{"formula": "rhombohedral Cu3AuO2", "sg": "R-3m", "xc": "DFT (PBEsol)", "remark": "doubtful: the gap is so narrow that the bands may be crossed or inverted", "calculated smallest direct gap [eV]": 0.133}
{"formula": "trigonal GeSSe", "sg": "P-3m1", "case": "neutral v(S) defect, periodic cell with 54 atoms", "xc": "PBE+D3(BJ)", "density of states within about 0.4 eV of the Fermi level [states/eV per atom]": 0.271}